Within transition-state theory on rev-vdW-DF2//r²SCAN+rVV10, the reaction O-[C5H10F3Si]* + Ru(EtCp)2 → O-Ru(EtCp)* + [C5H10F3Si]EtCp (Ru(EtCp)2 = bis(ethylcyclopentadienyl)ruthenium) at a full inhibitor layer of (dimethylamino)dimethyl(3,3,3-trifluoropropyl)silane (bound by SiMe2(C2H4CF3)(NMe2) + H* → SiC5H10F3* + C2H7N; 0.7 per nm²) on methyl-terminated amorphous SiO2 with residual OH (2.8 Si-CH3 and 1.4 OH per nm²), a model of SiOCH (10 Pa gas pressure, 1.45 nm² cell) (remark: not checked against measurements; a higher saddle may lie on the way; from a constrained structure, not a true saddle; one patch of a glass that a learned potential made; the slab may have a lower form; with estimated vibrations) is found to have a log10 of the forward rate constant from the adsorbed state (s⁻¹) at 250 °C of -18.7.
Within transition-state theory on optB88-vdW//r²SCAN+rVV10, the reaction [C2H3O2]* + HfCp2Me2 → Me* + [C2H3O2]Hf(C5H5)2Me (HfCp2Me2 = bis(cyclopentadienyl)dimethylhafnium) at a full inhibitor layer of acetic acid (bound by AcOH + NH2* → C2H3O2* + NH3; 4.3 per nm²), less one molecule per cell, on amorphous Si3N4 with 4.3 NH2 and 4.3 NH per nm² (1.16 nm² cell, gas at 10 Pa) (remark: not checked against measurements; its edge-sharing tetrahedra may be unusually reactive; one patch of a glass that a learned potential made; the slab has a lower form; with estimated vibrations) is found to have a log10 of the forward rate constant from the adsorbed state (s⁻¹) at 250 °C of -10.0.
The reaction MoOCl4 → MoOCl3* + Cl* on F-terminated amorphous Al2O3 (7.2 F nm⁻²) (10 Pa gas pressure, 1.11 nm² cell) was studied in transition-state theory on ωB97M-V//r²SCAN+rVV10 (remark: r2SCAN+rVV10 missed its lab check on sticking probabilities; includes a rearrangement of the surface; one patch of a glass that a learned potential made; the slab has a lower form; with estimated vibrations), where its log10 of the forward rate constant from the adsorbed state (s⁻¹) at 250 °C equals 6.6.
Within transition-state theory on HSE06-D3(BJ)//r²SCAN+rVV10, the reaction O-[C3H9Si]* + Hf(NMe2)4 → O-Hf(NMe2)3* + [C3H9Si]NMe2 (Hf(NMe2)4 = tetrakis(dimethylamido)hafnium) at a full inhibitor layer of chlorotrimethylsilane (bound by SiMe3Cl + H* → SiC3H9* + HCl; 2.5 per nm²) on amorphous HfO2 with 6.7 OH per nm² (1.19 nm² cell, gas at 10 Pa) (remark: not checked against measurements; an unconfirmed saddle; one patch of a glass that a learned potential made; other bonds change too; with estimated vibrations) is found to have a log10 of the forward rate constant from the adsorbed state (s⁻¹) at 250 °C of -12.1.